Computed values

surface reaction CH3C(CH2)CH3(ads) → CH3C(CH)CH3(ads) + H(ads) on the Mo/N-terminated (001) plane of β-Mo2N by rev-vdW-DF2 → C-H distance in the transition state (breaking bond) 1.60 Å, magnitude of the transition state's imaginary frequency (rigid slab) 787 cm-1, net Bader charge on the adsorbate in the transition state -0.83 e, zero-point correction to the forward barrier -0.16 eV
O-bound Ru(CO)3(TMM·H) complex from the reaction of Ru(TMM)(CO)3 (TMM = trimethylenemethane) with surface O-H on amorphous Ta2O5 having 4.7 OH per nm², H2 adsorbed, 1.27 nm² supercell, gas pressure 10 Pa by transition-state theory on ωB97M-V//r2SCAN+rVV10 (remark: not checked against measurements; one patch of a glass that a learned potential made; the slab has a lower form) → log10 of the equilibrium fractional coverage by the intact molecule, ignoring reactions (250 °C) -4.6